Computed values

* Ca$_{2}$LaSbO$_{6}$ in R$\bar{3}$: r2SCAN quadrupole coupling size (La) 67.6 MHz, highest NQR line (La) 14.5 MHz, field gradient Vzz (Sb) -2.52 ×10²¹ V/m², field gradient's asymmetry (Sb) 0.00, quadrupole coupling size (Sb) 33.1 MHz, highest NQR line (Sb) 9.94 MHz
* SmBi$_{2}$O$_{4}$Cl in P4/mmm: r2SCAN quadrupole coupling size (O) 4.42 MHz, highest NQR line (O) 1.18 MHz, field gradient Vzz (Cl) -0.015 ×10²¹ V/m², field gradient's asymmetry (Cl) 0.00, quadrupole coupling size (Cl) 0.030 MHz, highest NQR line (Cl) 0.015 MHz
* Ca$_{2}$Ni$_{3}$PdGe$_{4}$ in P$\bar{4}$m2: r2SCAN quadrupole coupling size (Pd) 58.1 MHz, highest NQR line (Pd) 17.4 MHz
* CsRbHg2Cl6 in C2/c: r2SCAN+rVV10 quadrupole coupling size (Rb) 6.85 MHz, highest NQR line (Rb) 3.95 MHz
* Hf2VPt in P4/mmm: r2SCAN quadrupole coupling size (V) 4.24 MHz, highest NQR line (V) 0.909 MHz
* CaAu$_{2}$Br$_{8}$ in I422: r2SCAN+rVV10 quadrupole coupling size (Br) 438 MHz, highest NQR line (Br) 221 MHz
* SrCaIn2Br6 in R3: r2SCAN+rVV10 quadrupole coupling size (Ca) 0.500 MHz, highest NQR line (Ca) 0.107 MHz
* Hf$_{2}$NbRu$_{5}$B$_{2}$ in P4/mbm: r2SCAN quadrupole coupling size (Nb) 6.91 MHz, highest NQR line (Nb) 1.15 MHz, field gradient Vzz (B) 0.04 ×10²¹ V/m², field gradient's asymmetry (B) 0.78, quadrupole coupling size (B) 0.041 MHz, highest NQR line (B) 0.022 MHz
* Co2 F6 Na1 in #12: r2SCAN+U quadrupole coupling size (Co) 110 MHz, highest NQR line (Co) 21.9 MHz
* Na$_{2}$BrF$_{8}$ in C2/m: r2SCAN quadrupole coupling size (Br) 9.12 MHz, highest NQR line (Br) 4.62 MHz
* TaNb$_{6}$Mo in Cmmm: r2SCAN quadrupole coupling size (Mo) 0.360 MHz, highest NQR line (Mo) 0.101 MHz
* Cs$_{2}$CaMgP$_{2}$ in P$\bar{4}$m2: r2SCAN+rVV10 quadrupole coupling size (Ca) 1.94 MHz, highest NQR line (Ca) 0.415 MHz, field gradient Vzz (Mg) 1.12 ×10²¹ V/m², field gradient's asymmetry (Mg) 0.00, quadrupole coupling size (Mg) 5.38 MHz, highest NQR line (Mg) 1.61 MHz
* Rb$_{3}$SrIn$_{3}$I$_{8}$ in R$\bar{3}$m: r2SCAN+rVV10 quadrupole coupling size (Sr) 2.68 MHz, highest NQR line (Sr) 0.447 MHz, field gradient Vzz (In) 0.83 ×10²¹ V/m², field gradient's asymmetry (In) 0.76, quadrupole coupling size (In) 15.5 MHz, highest NQR line (In) 2.46 MHz
* MnGeTeO6 in P-31c: r2SCAN+U quadrupole coupling size (O) 6.92 MHz, highest NQR line (O) 1.91 MHz
* SrCaO2 in R-3m: r2SCAN quadrupole coupling size (Ca) 1.08 MHz, highest NQR line (Ca) 0.232 MHz, field gradient Vzz (O) -0.09 ×10²¹ V/m², field gradient's asymmetry (O) 0.00, quadrupole coupling size (O) 0.056 MHz, highest NQR line (O) 0.017 MHz
* NaGaH$_{3}$BP$_{2}$O$_{10}$ in C2/c: r2SCAN quadrupole coupling size (Ga) 11.2 MHz, highest NQR line (Ga) 6.16 MHz, field gradient Vzz (B) -0.21 ×10²¹ V/m², field gradient's asymmetry (B) 0.45, quadrupole coupling size (B) 0.203 MHz, highest NQR line (B) 0.105 MHz
* Sc$_{6}$BiAs$_{2}$Se$_{3}$ in C2/m: r2SCAN quadrupole coupling size (As) 4.58 MHz, highest NQR line (As) 2.60 MHz
* copper cobalt tin sulphide (Cu$_{2}$CoSnS$_{4}$) in I$\bar{4}$2m: r2SCAN quadrupole coupling size (Co) 16.1 MHz, highest NQR line (Co) 3.46 MHz, field gradient Vzz (Sn) 1.71 ×10²¹ V/m², field gradient's asymmetry (Sn) 0.06, field gradient Vzz (S) 11.0 ×10²¹ V/m², field gradient's asymmetry (S) 0.17
* LiRu$_{2}$B$_{2}$ in P4/mbm: r2SCAN quadrupole coupling size (Ru) 23.1 MHz, highest NQR line (Ru) 6.43 MHz, field gradient Vzz (B) -0.01 ×10²¹ V/m²
* ZrTiSn in P4/nmm: r2SCAN quadrupole coupling size (Ti) 1.99 MHz, highest NQR line (Ti) 0.427 MHz, field gradient Vzz (Sn) -2.29 ×10²¹ V/m², field gradient's asymmetry (Sn) 0.00
* Mg$_{2}$AlSi$_{2}$ in P4/mbm: r2SCAN quadrupole coupling size (Al) 4.30 MHz, highest NQR line (Al) 1.29 MHz, field gradient Vzz (Si) 0.91 ×10²¹ V/m², field gradient's asymmetry (Si) 0.54
* Ca$_{3}$Cu$_{2}$O$_{4}$F$_{2}$ in I4/mmm: r2SCAN+U quadrupole coupling size (O) 5.98 MHz, highest NQR line (O) 1.75 MHz, field gradient Vzz (F) -0.46 ×10²¹ V/m², field gradient's asymmetry (F) 0.00
* Sr2LaGaO in P4/mmm: r2SCAN+rVV10 quadrupole coupling size (La) 42.6 MHz, highest NQR line (La) 9.13 MHz, field gradient Vzz (Ga) -0.21 ×10²¹ V/m², field gradient's asymmetry (Ga) 0.00, quadrupole coupling size (Ga) 0.886 MHz, highest NQR line (Ga) 0.443 MHz
* Sr2Cu4BiSb3 in P-4m2: r2SCAN quadrupole coupling size (Bi) 651 MHz, highest NQR line (Bi) 108 MHz